{"compound": "CoNi3Ge4", "space_group": "R3", "method": "MACE-MPA-0 (machine-learned potential)", "atomic volume [A^3/atom]": 13}